DFT results

Task: estimate the r2SCAN+rVV10 result for a (210) slab in vacuum with 26 cation layers cleaved from bulk rock-salt MgO (space group Fm-3m) (bare) (remark: not checked against measurements).
Answer: surface stress along the 4.19 Å cell edge (tensile positive) 4.89 N/m, surface stress perpendicular to the 4.19 Å cell edge (tensile positive) -1.79 N/m and absolute off-diagonal component of the surface stress tensor, with one axis along the 4.19 Å cell edge 0.00 N/m